DFT results

crystal; case; theory; mean anion displacement between the two polarization states, relative to the cations [Å]; path-averaged Z* per anion [e]
HfO2:(Sc,Ta) in the polar Pca2₁ phase, on 3.12% and 3.12% of cation sites respectively; all stresses relaxed to zero, one SQS model Hf30ScTaO64, homogeneous (not domain-wall) switching with polar and spacer layers swapped; r2SCAN+rVV10; 0.571; -1.95